We ran ωB97X-D3(BJ) on gaseous PMe2⁻ (singlet, anion of: dimethylphosphorus) and found that its zero-point vibrational energy is 1.986 eV. When the isolated neutral Be–Al diatomic system (classical trajectories on the repulsive branch of the lowest potential curve found, Al impinging on stationary Be, laboratory impact energy) is calculated with scalar-relativistic r²SCAN (remark: not checked against measurements), the nuclear stopping cross section at 399 eV is 231 eV Å², the nuclear stopping cross section at 1198 eV is 329 eV Å², the nuclear stopping cross section at 3994 eV is 399 eV Å² and the nuclear stopping cross section at 11982 eV is 374 eV Å². We ran r²SCAN+rVV10 on an F atom (in FXe; bonded to Xe) of reacted XeF2 (split into CH3FXe (with CH3 from the slab, with no bond to the surface) and F (on Si)) on (101) surface of α-cristobalite SiO2 with Si-CH3 groups at a coverage of 4.9 nm⁻² (coverage = 0.61/nm2) (remark: other products may be lower) and found that its r(F-Xe) is 2.17 angstrom and its height along the surface normal, measured from the adsorbate-free slab's topmost heavy atom is 2.4 angstrom. We ran BEEF-vdW on rev-vdW-DF2 geometries on an ordered monolayer of the carboxylic acid C11H5F17O2 (R-COOH → RCOO* + ½ H2, R = 1H,1H,2H,2H-perfluorodecyl) on Cu(111) (clean surface) (surface density 3.04 molecules per nm², 1 in each cell) (remark: this kind of calculation missed its lab check; such changes were mostly too negative) and found that its work function shift ΔΦ on coating is 1.03 eV.